crystal, space group, system, functional, remark, highest-frequency Γ mode without LO–TO splitting [cm-1]
RuRh, "Pm-3m, cubic", -, DFT (r2SCAN), without LO-TO splitting, 142
IrLaH6, "R-3m, rhombohedral", +2.4% biaxial strain parallel to (11-20), DFT-PBEsol, without LO-TO splitting, 2072
Al4WMo, "Cmmm, orthorhombic", -, DFT (r2SCAN), without LO-TO splitting, 341
Au2Pd3Zr, "Cmmm, orthorhombic", -2% biaxial strain parallel to (001), EAM (force field), without LO-TO splitting, 195